First-principles data

VASP (PBEsol with hybrid band edges) predicts that (Al, F)-codoped GeO2 (10^15.3 and 10^17.8 cm⁻³, respectively) grown at 1000 °C with anion share 1 under a hydrogen partial pressure of 10^0 bar and post-annealed at 950 °C (remark: hydrogen from H2 or its compound with the anion, whichever gives it the lower chemical potential) has a Fermi energy at 300 K of 3.77 eV, a log10 of the solubility limit in cm⁻³ of 14.45 and a chemical-potential supersaturation of 0.399 eV.
Our DFT code (r2SCAN) gives AlN grown in a hydrogen ambient (10^−1 bar, 1400 °C, anion share 1) with Mg at a doping level of 10^17.85 cm⁻³ and given a post-growth anneal at 800 °C (remark: hydrogen from H2 or its compound with the anion, whichever gives it the lower chemical potential) a Fermi energy at 300 K of 0.214 eV and a chemical-potential supersaturation of -0.958 eV.
Our DFT code (r2SCAN) predicts that Na/Si co-doped ZnO (Na: 10^19.8 cm⁻³, Si: 10^17.8 cm⁻³, growth temperature: 950 °C, anion share: 1) has a Fermi energy at 300 K of 0.0869 eV, an acceptor level E_A of 0.234 eV, a log10(compensating charge concentration [cm^-3]) of 18.09, a log10 of the solubility limit in cm⁻³ of 17.03 and a chemical-potential supersaturation of 0.562 eV.
Our DFT code (r2SCAN) predicts that 15% GeO2-alloyed SnO2 (dopant: Al at 10^15.4/cm³, T_growth: 600 °C, anion share: 1, hydrogen pressure during growth: 10^0 bar) (remark: hydrogen from H2 or its compound with the anion, whichever gives it the lower chemical potential) has a Fermi energy at 300 K of 0.259 eV, a log10 of the solubility limit in cm⁻³ of 16.77 and a chemical-potential supersaturation of -0.409 eV.
Our DFT code (r2SCAN) predicts that (Mg, In)-codoped GaN (10^15.7 and 10^19 cm⁻³, respectively) grown at 1100 °C with anion share 1 under a hydrogen partial pressure of 10^0 bar and post-annealed at 850 °C (remark: hydrogen from H2 or its compound with the anion, whichever gives it the lower chemical potential) has a Fermi energy at 300 K of 0.263 eV and an acceptor level E_A of 0.218 eV.
Our DFT code (r2SCAN) gives c-GaN with 10^15.8 cm⁻³ of Mg incorporated during growth (900 °C, anion share 0.8, 10^−1 bar hydrogen) and a subsequent anneal at 800 °C (remark: hydrogen from H2 or its compound with the anion, whichever gives it the lower chemical potential) a Fermi energy at 300 K of 0.250 eV and an acceptor level E_A of 0.127 eV.
VASP (PBEsol with hybrid band edges) predicts that SnO2 grown in a hydrogen ambient (10^0 bar, 1300 °C, anion share 0.9) with Ga at a doping level of 10^15.8 cm⁻³ and given a post-growth anneal at 1000 °C (remark: hydrogen from H2 or its compound with the anion, whichever gives it the lower chemical potential) has a Fermi energy at 300 K of 1.04 eV, a log10 of the solubility limit in cm⁻³ of 19.13 and a chemical-potential supersaturation of -1.23 eV.
Our DFT code (r2SCAN) gives AlN–GaN alloy (9% GaN) doped with Mg to 10^15.2 cm⁻³, grown at 1125 °C, anion share 1 and a hydrogen partial pressure of 10^0 bar, with a post-growth anneal at 1125 °C (remark: hydrogen from H2 or its compound with the anion, whichever gives it the lower chemical potential) a Fermi energy at 300 K of 0.306 eV and an acceptor level E_A of 0.300 eV.